Computed values

Calculations on TiTaC$_{2}$ (space group #59) with r²SCAN yield a lowest optical phonon at the zone centre (negative if imaginary) of 121.2 cm⁻¹.
Calculations on TiSi$_{2}$O$_{6}$ (space group #5) with HSE06 yield a theoretical smallest direct gap of 6.141 eV.
Calculations on Sr2VSnS6 (space group P-3m1) (at 3 GPa) with PBEsol yield a volume of 20.7 Å³ per atom.
Calculations on La$_{2}$FeAlO$_{6}$ (space group #123) (at 20 GPa) with PBE yield a lattice constant a of 3.712 Å, a lattice constant c of 7.472 Å, a density of 7.364 g/cm³, a mean distance to the nearest neighbour of 2.005 Å, a shortest distance from Al to its first shell of neighbours of 1.840 Å and a longest distance from Al to its first shell of neighbours of 1.856 Å.
Calculations on SnGe$_{7}$S$_{2}$Se$_{6}$ (space group #6) (-0.8% biaxial strain in the (001) plane) with rev-vdW-DF2 yield a mean electron mass of 0.24 electron masses.
Calculations on Mn$_{2}$PI (space group #8) with SevenNet-0 (machine-learned potential) (remark: doubtful: it relaxed to a cell whose proportions differ from the given one's by over 8%) yield a volume of 21.5 Å³ per atom.
With r²SCAN, we obtain for HfGe$_{2}$SiO$_{8}$ (space group #47) an energy of formation of -2.47 eV per atom.
With WC, we obtain for TiNi (space group #187) a density of states within about 0.2 eV of the Fermi level of 1.459 states/eV per atom and a mean Fermi velocity of 1.982 10⁵ m/s.
Calculations on In$_{3}$GaAlAs$_{5}$ (space group #160) with r²SCAN yield an energy of formation of -0.43 eV per atom.
With PBEsol, we obtain for MoHf$_{2}$C$_{3}$ (space group #186) a density of 9.469 g/cm³, a mean distance to the nearest neighbour of 2.055 Å, a lattice constant a of 3.560 Å, a lattice constant c of 15.63 Å and a mean distance from the Hf site to its 4 nearest neighbours of 2.164 Å.
Calculations on TbCoNiP$_{3}$ (space group #139) with PBE yield an energy of formation of -0.83 eV per atom.
Calculations on W2Zr2S5Se3 (space group P3m1) (on the lattice of W2Mo2S5Se3) with r2SCAN+rVV10 yield a density of states within about 0.4 eV of the Fermi level of 0.212 states/eV per atom.
Calculations on AlIn$_{3}$PAs$_{3}$ (space group #6) (at 4.5 GPa) with HSE06+D3(BJ) yield a theoretical band gap of 1.41 eV.
With PET-MAD-S 1.6 (machine-learned potential), we obtain for VNbC2 (space group R-3m) a volume of 10.2 Å³ per atom.
Calculations on WO$_{2}$Cl (space group #123) (+1.6% biaxial strain in the (001) plane) with LDA yield a mean Fermi velocity of 6.540 10⁵ m/s, an energy relative to the unstrained cell of 14.66 meV/atom and a mean in-plane stress, positive in tension of 8.564 GPa.
Calculations on BaHf2W2S6 (space group P4/mmm) with PET-OMAD-S (machine-learned potential) yield an elastic constant C44 of 48.82 GPa.
With r²SCAN, we obtain for Al$_{5}$P$_{2}$As$_{2}$Sb (space group #44) a density of 3.372 g/cm³, a mean distance to the nearest neighbour of 2.447 Å, a lattice constant a of 4.028 Å, a lattice constant b of 4.029 Å, a lattice constant c of 28.43 Å and a mean distance from the Al site to its 4 nearest neighbours of 2.467 Å.
Calculations on Fe$_{3}$Pt$_{2}$Ni$_{3}$ (space group #47) (+1% biaxial strain in the (010) plane, other dimensions held) with EAM (force field) yield an energy relative to the unstrained cell of 2.665 meV/atom and a mean in-plane stress, positive in tension of 3.562 GPa.
In experiments on NbAl3 (I4/mmm), a = 3.842, c = 8.604 Å (D0_22, polycrystal, about 0.6 at.% Ni dissolved, X-ray diffraction). In experiments on NbAl3 (DO22, I4/mmm), the density is 4.5 g/cm³ (approximate). Calculations on D022 NbAl$_{3}$ (space group #139) with PBE yield a density of 4.513 g/cm³, a mean distance to the nearest neighbour of 2.722 Å, a lattice constant a of 3.850 Å, a lattice constant c of 8.631 Å and a mean distance from the Nb site to its 12 nearest neighbours of 2.835 Å.
Calculations on In$_{5}$Al$_{2}$PAs$_{6}$ (space group #44) (-0.5% biaxial strain in the (001) plane) with PBE yield a theoretical band gap of 0.32 eV.
With HSE06@PBE, we obtain for Ga3YN4 (space group Cm) a theoretical smallest direct gap of 2.584 eV.
With PBEsol, we obtain for K$_{2}$HgO$_{2}$ (space group #139) a lowest optical phonon at the zone centre (negative if imaginary) of 80.69 cm⁻¹, a mean electronic relative permittivity of 3.163, a long-wavelength refractive index (mean over directions) of 1.779 and a birefringence (extraordinary less ordinary index) of 0.224.
Calculations on ordered Hf$_{0.25}$Zr$_{0.75}$O$_{2}$ (space group #1) with r²SCAN yield a lattice constant a of 5.140 Å, a lattice constant b of 5.212 Å, a lattice constant c of 5.315 Å, a density of 6.858 g/cm³ and a mean distance to the nearest neighbour of 2.083 Å.
With PBE+D2, we obtain for MgAl$_{2}$ZrO$_{6}$ (space group #155) a theoretical band gap of 3.74 eV.
With HSEsol, we obtain for BaAg$_{2}$Se$_{2}$ (space group #164) (on the lattice of BaAg2S2) a theoretical band gap of 1.65 eV.
Calculations on Ga$_{2}$NAs (space group #160) with PBEsol yield a volume of 16.6 Å³ per atom.
With r²SCAN, we obtain for AlInO$_{3}$ (space group #167) a mean electron mass of 0.29 electron masses.
With r²SCAN, we obtain for Pb$_{2}$HfTiO$_{6}$ (space group #99) a hole mass (harmonic mean over directions) of 0.551 m_e and an energy relative to the P4/mmm structure of -34.13 meV/atom.
Calculations on Sc$_{2}$InAlN$_{4}$ (space group #47) (at 5 GPa) with PBEsol yield a volume of 10.6 Å³ per atom.
With PBE, we obtain for Ga7N4P3 (space group R3m) a theoretical band gap of 0.00 eV.
With LDA, we obtain for Zr3S (space group R-3c) a density of states at the Fermi level of 0.536 states/eV per atom.
Calculations on BePtSe3 (space group Cmcm) (at 4 GPa) with r2SCAN+rVV10 yield a volume of 19.7 Å³ per atom.